Calculations on delafossite PdCoO2 [R-3m] with WC yield an electronic density of states near the Fermi level (within about 0.2 eV) of 0.181 states/eV per atom and an average Fermi velocity of 4.699 10⁵ m/s. Calculations on MnGa [P2$_{1}$3] with GGA-PBEsol yield an electronic density of states near the Fermi level (within about 0.2 eV) of 0.884 states/eV per atom, a spin polarisation of the electronic states near the Fermi level of -24.77 % and a largest local magnetic moment (spin contribution) of 2.089 Bohr magnetons. Calculations on HfV$_{2}$S$_{6}$ [P$\bar{3}$1m] with r²SCAN yield an electronic density of states near the Fermi level (within about 0.2 eV) of 0.529 states/eV per atom, a spin polarisation of the electronic states near the Fermi level of 97.63 % and a largest local magnetic moment (spin contribution) of 1.144 Bohr magnetons. With GGA-PBEsol, we obtain for Sn7Si [R3m] (+1.5% biaxial strain in the (11-20) plane) an electronic density of states near the Fermi level (within about 0.2 eV) of 0.089 states/eV per atom, a strain-induced change in total energy of 3.836 meV per atom and a mean biaxial stress (tension positive) of 1.229 GPa. Calculations on TaW$_{2}$ [Fd$\bar{3}$m] (on the lattice of TaV2) with AM05 yield an electronic density of states near the Fermi level (within about 0.2 eV) of 0.917 states/eV per atom. Calculations on Ti3Cu [Pm-3n] (on the lattice of Ti3Au) with LDA yield an electronic density of states near the Fermi level (within about 0.2 eV) of 1.360 states/eV per atom. Calculations on InAl$_{2}$NSb$_{2}$ [Cm] with HSE yield an electronic density of states near the Fermi level (within about 0.2 eV) of 0.207 states/eV per atom. Calculations on Zr$_{2}$S [P$\bar{3}$m1] with AM05 yield an electronic density of states near the Fermi level (within about 0.2 eV) of 0.463 states/eV per atom and an average Fermi velocity of 3.272 10⁵ m/s.